{"compound": "amorphous Al62Nb38 oxide", "method": "r²SCAN with HSE06's shift", "remark": "a learned potential made the glass", "computed Tauc band gap [eV]": 4.262, "refractive index (633 nm)": 1.927}
{"compound": "amorphous Ga2O3", "system": "interstitial Ag, mean over sites", "method": "r2SCAN", "remark": "the same calculation in HSE06 failed its lab check; a learned potential made the glass; only 1 of 6 sites gave a value", "trap level Et − Ev (0/+) [eV]": 2.95, "trap level Et − Ev (-/0) [eV]": 1.93}
{"compound": "amorphous Al73La27 oxynitride with 17% N", "method": "r²SCAN+rVV10", "remark": "a learned potential made the glass", "high-frequency relative permittivity (ε∞)": 3.55, "static dielectric constant (electronic + ionic)": 13.9}
{"compound": "amorphous Bi2O3-ZrO2 (molar ratio 33.3:66.7)", "method": "r²SCAN+rVV10", "remark": "a learned potential made the glass; the cells have voids", "density ρ [g/cc]": 7.08}
{"compound": "amorphous PbO-Bi2O3-BaO-TeO2 (molar ratio 55.6:11.1:11.1:22.2)", "method": "r²SCAN+rVV10", "remark": "a learned potential made the glass", "harmonic cV at 500 K [J/g·K]": 0.261, "harmonic cV at 600 K [J/g·K]": 0.266}
{"compound": "amorphous Al2O3-HfO2-SiO2 (molar ratio 36.1:49:15)", "method": "r²SCAN+rVV10", "remark": "a learned potential made the glass", "density ρ [g/cc]": 5.644, "tensile modulus [GPa]": 141.044, "average number of nearest neighbors per cation": 5.123, "average bond distance [angstrom]": 1.924, "per-atom formation energy [eV per atom]": -3.364}
{"compound": "amorphous Nb2O5-ZrO2 (molar ratio 33.3:66.7)", "method": "r²SCAN+rVV10", "remark": "a learned potential made the glass", "harmonic cV at 500 K [J/g·K]": 0.561, "harmonic cV at 600 K [J/g·K]": 0.581}
{"compound": "amorphous Te51Sb18Se17Ge14", "method": "r²SCAN+rVV10", "remark": "a learned potential made the glass", "⟨Z*⟩ of Ge [e]": 2.42, "⟨Z*⟩ of Sb [e]": 3.19, "⟨Z*⟩ of Se [e]": -1.99, "⟨Z*⟩ of Te [e]": -1.10}
{"compound": "amorphous As17Se83", "method": "r²SCAN+rVV10", "remark": "a learned potential made the glass; this method failed its lab check; its conductivities tend to be low", "kAF (T = 600 K) [W/mK]": 0.144}
{"compound": "amorphous Al25O62.5Si12.5", "system": "substitutional As impurity at the Al site (As_Al), average over sites", "method": "HSE06", "remark": "this method failed its lab check; a learned potential made the glass; HSE06 spreads holes too much in silica", "effective correlation energy U for charge state +1 [eV]": -0.71, "effective correlation energy U for charge state 0 [eV]": 3.00}
{"compound": "amorphous Sb57Se43", "method": "r²SCAN+rVV10", "remark": "a learned potential made the glass", "density ρ [g/cc]": 5.586, "tensile modulus [GPa]": 24.597, "mean coordination number (MCN)": 2.737, "average bond distance [angstrom]": 2.739, "per-atom formation energy [eV per atom]": -0.084}
{"compound": "amorphous Mg53Si47 oxynitride with 5% N", "method": "r2SCAN", "remark": "a learned potential made the glass", "ΔE_form [eV per atom]": -2.818}